Computed values

Compound, Space group, System, Theory, Remark, Result
chalcopyrite CdSnSb2, -, -1.2% biaxial strain in the (100) plane, r²SCAN, -, calculated E_g 0.00 eV
hexagonal AgSrCO3F, "P-6m2, #187", -, LDA, -, atomic volume 14.0 Å^3/atom
K2HgSe, Fm-3m, -, r²SCAN, -, calculated smallest direct gap 2.210 eV
rhombohedral SrLa2HfO6, "R3, #146", -, MACE-MPA-0 (machine-learned potential), -, lowest zone-center optical phonon frequency (negative if imaginary) 97.22 cm⁻¹
triclinic AuInTe2, "P1, #1", -1.6% biaxial strain in the (001) plane, r²SCAN, -, elastic strain energy 3.016 meV atom⁻¹; mean in-plane stress (negative in compression) -0.940 GPa
cubic Tl2KGaF6, "Fm-3m, #225", -, HSE, -, ρ 5.954 g cm⁻³; average nearest-neighbor distance 2.221 Å; a 8.898 Å; mean distance between the thallium site and the 12 closest atoms 3.162 Å
cubic Laves phase TaCr2, -, -, SevenNet-l3i5 (machine-learned potential), -, lowest zone-center optical phonon frequency (negative if imaginary) 128.7 cm⁻¹
rhombohedral CdSe, "R-3m, #166", -, BEEF-vdW, doubtful: it relaxed to a cell whose proportions differ from the given one's by over 8%; without LO-TO splitting, ω_max(Γ) 188 cm⁻¹